| crystal | system | method | remark | mean change on doping in the bond vectors of cation layer 7 (counted from the polarization's positive face) [Å] |
|---|---|---|---|---|
| isolated ZnO(0001) slab of 7 cation planes built from the P6_3mc wurtzite phase | 2×2 cell (36 Å²), OH⁻ on the +P face and H⁺ on the −P face, 2 each, 1 Ca-for-Zn substitution(s) in the outermost cation layer at the +P surface | r2SCAN+rVV10 | not checked against measurements | 0.00 |